Formula, Symmetry, Case, Method, Remark, Result
InSiGe2C3N, No. 6, -, HSE06, -, calculated lowest direct bandgap 3.615 eV; reciprocal of the direction-averaged inverse hole effective mass 0.500 m₀
TiNbW2Al12 intermetallic, No. 47, -, PET-OMAD-S (machine-learned potential), -, V/N 15.2 Å3/atom
Tl6WO12 (thallium tungsten oxide), No. 148, -, mTASK, -, onset of the high-absorption region (α ≥ 10/μm) 2.757 eV; spectral reflectance at 589 nm 20.86 %; n at 589 nm 2.665; k (589 nm) 0.193; n at 193 nm 1.558; k (193 nm) 1.255
trigonal selenium, No. 152, shear strain of +0.75% between the [0001] and [1-100] directions, rev-vdW-DF2, doubtful: it relaxed to a cell whose proportions differ from the given one's by over 8%, total energy per atom referenced to zero strain 0.149 meV/atom; tangential stress 0.258 GPa
ordered LiAuSe0.5S0.5, No. 12, +0.5% (010) biaxial strain, HSE06, -, theoretical density 5.966 g/cm^3; ⟨dNN⟩ 2.403 Å; shortest center-to-vertex distance in the Li coordination polyhedron 2.438 Å; longest Li–X distance (X = first-shell neighbor) 3.173 Å; ε⊥ (normal to the (010) plane) -0.464 %
PbHg3S3Te, R3m, -, HSE06, -, calculated E_gap 0.51 eV
Pb2MgSnSe2S2, Pm, -, r²SCAN, doubtful: it includes the strain energy of another functional's geometry, enthalpy of formation -0.77 eV/atom
Rb3NbO4 (rubidium niobium oxide), No. 121, -, evGW0@r2SCAN, -, calculated lowest direct bandgap 5.382 eV